Simulation summary

compound & space group & method & volume [Å³ per atom] \\
\hline
FePtNi & I4mm & mBEEF & 12.5 \\
In2GaP2Sb & P1 & PET-OMAD-S (machine-learned potential) & 26.1 \\